Calculated properties

HSE06 ΔSCF on r2SCAN+rVV10 geometries predicts that a surface Hf atom (bonded to 6 O, and to O of the adsorbate; 3.2 Å below the adsorbate-free surface's top heavy atom) beside intact adsorbed acetic acid on amorphous HfO$_{2}$ bearing 6.7 OH groups per square nanometer (adsorbate coverage of 0.84 per nm²) (remark: its lab check passed, but had no case like this; one small patch, and a learned potential made the glass; its calibration, in a metal, may not carry over; less sure for a transition metal in a compound) has an E$_{B}$(Hf 4f7/2) (adsorbate-free surface E$_{vac}$ = 0, calibrated to one experimental line) of 20.90 eV. HSE06 ΔSCF on r2SCAN+rVV10 geometries gives a Hf atom (in a molecule with no bond to the surface; bonded to 3 N and 5 C) of intact adsorbed HfCp(NMe2)3 on amorphous SiO$_{2}$ bearing 4.1 OH groups per square nanometer (adsorbate coverage of 0.69 per nm²) (remark: its lab check passed, but had no case like this; one small patch, and a learned potential made the glass; the surface is metastable, as it has a lower form; its calibration, in a metal, may not carry over; at best metastable, as a reacted form is lower; less sure for a transition metal in a compound) an E$_{B}$(Hf 4f7/2) (adsorbate-free surface E$_{vac}$ = 0, calibrated to one experimental line) of 21.29 eV. r2SCAN ΔSCF on r2SCAN+rVV10 geometries gives a Hf atom (in BCl2H5HfN3; bonded to 3 N, and to 4 N of the surface) of the adsorbed product of the step Hf-N-H* + BCl3 → Hf-N-BCl2* + HCl (earlier: HfCl4 binds at N-H and loses Cl as HCl, then NH3 replaces the grafted group's Cl with NH2, releasing HCl (three times)) on β-Si$_{3}$N$_{4}$(0001) surface with 6.0 NH$_{2}$ and 6.0 NH groups per nm² (adsorbate coverage of 0.67 per nm²) (remark: its lab check passed, but had no case like this; its calibration, in a metal, may not carry over; the product may have lower forms; less sure for a transition metal in a compound) an E$_{B}$(Hf 4f7/2) (adsorbate-free surface E$_{vac}$ = 0, calibrated to one experimental line) of 19.44 eV. HSE06 ΔSCF on r2SCAN+rVV10 geometries predicts that a Hf atom (bonded to 4 I, and to 3 O of the surface) of intact adsorbed HfI4 on amorphous Al2O3 with 7.2 OH per nm² (coverage 0.90 per nm²) (remark: its lab check passed, but had no case like this; one small patch, and a learned potential made the glass; the surface is metastable, as it has a lower form; its calibration, in a metal, may not carry over; a bond of the surface opens; less sure for a transition metal in a compound) has an E$_{B}$(Hf 4f7/2) (adsorbate-free surface E$_{vac}$ = 0, calibrated to one experimental line) of 21.85 eV.